Simulation summary

Task: estimate the HSE06 ΔSCF on r2SCAN geometries result for a Ga atom (with a share of the trapped electrons; neighbours O at 1.88, 1.93 and 2.01 Å; nearest metal Zn at 2.54 Å; 1.52 Å from the defect) at an O vacancy (charge 0; the missing O was bonded to 1 In, 2 Ga and 1 Zn; nearest metals Ga at 1.5 Å, Zn at 1.8 Å, In at 2.3 Å, Ga at 2.8 Å and Zn at 3.1 Å) in amorphous multicomponent oxide with In, Ga and Zn cations in a mole ratio of 1:4:1 (remark: not checked against measurements; a learned potential made the glass).
Answer: core-level Ga 2p binding-energy shift (relative to its element's mean in the defect-free film) -0.52 eV

Task: estimate the PBEsol ΔSCF on r2SCAN geometries result for a hydrogen interstitial defect paired with an oxygen-on-phosphorus substitution (H_i–O_P) in cubic gallium phosphide (charge +2, atom: Ga with 1 O at 2.06 Å and 3 P at 2.32 to 2.38 Å, 2.1 Å from the defect) (remark: such values missed their lab check, which had only other elements; one k-point can split like atoms by about 0.3 eV).
Answer: core-level Ga 2p binding-energy shift (relative to the perfect crystal) 0.91 eV